Compound  Space group  System  Method  Remark  Result
In4AsSb3  R3m  -  LDA  -  E_form -0.12 eV atom⁻¹
Mg2ZrPd  P4/mmm  -  HSE12  -  calculated energy band gap 0.00 eV
Hf2TiNbN4  P3m1  -  r2SCAN+rVV10  -  atomic volume 10.8 Å3/atom
Cd3HgSTe3  P3m1  -  HSE  -  calculated energy band gap 0.64 eV
CrPd4  I4/m  -  GGA-PBEsol  not the ground state  atomic volume 14.3 Å3/atom
CsTlO2  R-3m  -  GGA-PBEsol  doubtful  static εr 16.9
PtNO2F6  Cmmm  at 3 GPa  LDA  -  magnetic moment 0.10 μ_B/atom
Nb2VCuAu  I4mm  -  HSE  -  N(E) within ~0.4 eV of EF 0.508 states/eV per atom; mixing energy relative to Nb2VAu2 and Nb2VCu2 in the I4/mmm structure -23.63 meV/atom
Au6BSn2  Fm-3m  -  HSE  -  atomic volume 18.4 Å3/atom
B4As3P  P-43m  -  GLLB-SC  -  hole effective mass mh* harmonically averaged over directions 0.256 m_e
TiTa2C2  Immm  -  GGA-PBEsol  -  speed of sound (longitudinal, polycrystalline) 5.899 km s⁻¹; speed of sound (shear waves, polycrystal) 3.321 km s⁻¹; θD from elastic constants 474.2 K
LiC2HO2  P-1  +3% uniaxial strain along [100], other dimensions held  HISS  -  calculated min. direct gap 5.313 eV
MgSrAu2Zn2  P-3m1  -  PET-OMat-S (machine-learned potential)  -  elastic stiffness coefficient c44 19.52 GPa; ν_VRH 0.317; speed of sound (longitudinal, polycrystalline) 3.245 km s⁻¹; speed of sound (shear waves, polycrystal) 1.681 km s⁻¹; θD from elastic constants 201.4 K
LuHfNbO6  P-31c  -  SevenNet-0 (machine-learned potential)  -  atomic volume 13.0 Å3/atom
FeZn  Pm-3m  -  HSE  -  N(E) within ~0.2 eV of EF 0.319 states/eV per atom; spin polarisation near the Fermi level -38.02 %; largest atomic spin magnetic moment 3.273 μ_B
Zr4AgCu  Cmmm  -  GGA-PBEsol  -  calculated energy band gap 0.00 eV
W2Mo4RuRh  Pmmm  -  PET-OMAD-S (machine-learned potential)  -  lowest optical-branch frequency at the BZ center (negative for an imaginary mode) 85.72 cm⁻¹
Hf2Pd2LiAg  Amm2  -  GGA-PBEsol  -  N(E) within ~0.2 eV of EF 0.382 states/eV per atom; Hill shear modulus 50.83 GPa; VRH-averaged elastic modulus E 134.9 GPa; ν_VRH 0.328; speed of sound (longitudinal, polycrystalline) 4.196 km s⁻¹; speed of sound (shear waves, polycrystal) 2.125 km s⁻¹
BaHfBi2  R-3m  -  r²SCAN  -  N(E) within ~0.2 eV of EF 0.183 states/eV per atom; mean magnitude of the group velocity on the Fermi surface 5.521 10⁵ m/s
Mg2HgO3  C2/m  -  CAM-B3LYP+SOC  -  max. Γ phonon freq. (computed cell) 737.0 cm⁻¹
FrRbAg2Te2  P-3m1  +3.38% shear strain between [11-20] and [1-100]  r²SCAN  -  ΔE vs. the undeformed cell 2.258 meV/atom; stress in shear 0.582 GPa
W3MoAl2C2  P3m1  on the lattice of Nb3MoAl2C2  HSE  -  N(E) within ~0.2 eV of EF 0.480 states/eV per atom
Ga2Al3As5  Cm  -2.4% uniaxial strain along [100], other dimensions held  r²SCAN  -  lowest optical-branch frequency at the BZ center (negative for an imaginary mode) 75.03 cm⁻¹
Mg3Cd3SeTe5  P3m1  -  PBEsol+D3  -  E_form -0.56 eV atom⁻¹